tetragonal P42/nmc HfO2 with Mg substituting 6.25% of the cation sites and charge-compensating vacancies on 3.12% of the O sites, polar-phase (001) in-plane lattice, ε∥ = 0%, this phase in its lowest-energy epitaxial orientation, single quasirandom Hf30Mg2O62 supercell / r²SCAN+rVV10 (remark: the tetragonal cell is distorted, and is tetragonal only on average) / Mg effective coordination number: 4.9 / average bond distance of Mg to its bonded neighbors: 2.047 angstrom / Hf effective coordination number: 6.6 / average bond distance of Hf to its bonded neighbors: 2.130 angstrom / O effective coordination number: 3.4 / average bond distance of O to its bonded neighbors: 2.127 angstrom
Mg-doped antipolar orthorhombic Pbca HfO2 with 3.12% Mg on the cation sites and 1.56% charge-compensating O vacancies on the O sites, polar-phase (111) in-plane lattice, ε∥ = +1%, this phase in its lowest-energy epitaxial orientation, single quasirandom Hf31MgO63 supercell / r²SCAN+rVV10 / Mg effective coordination number: 5.9 / average bond distance of Mg to its bonded neighbors: 2.143 angstrom / Hf effective coordination number: 6.7 / average bond distance of Hf to its bonded neighbors: 2.139 angstrom / O effective coordination number: 3.4 / average bond distance of O to its bonded neighbors: 2.138 angstrom